Simulation summary

When Ge$_{2}$Nb$_{3}$SiTi$_{3}$ (No. 189) is calculated with DFT-r2SCAN, the volume-specific absorption cross-section σ$_{abs}$/V of a small sphere in H₂O (400–700 nm) is 14 μm²/μm³ and the volume-specific absorption cross-section σ$_{abs}$/V of a small sphere in H₂O (700–1350 nm) is 3.3 μm²/μm³.